Calculations on the RbSr2TaO5 (1 0 0) surface (space group #71) (8.0 Å film) with HSE12s yield a CBM depth below vacuum of 0.92 eV.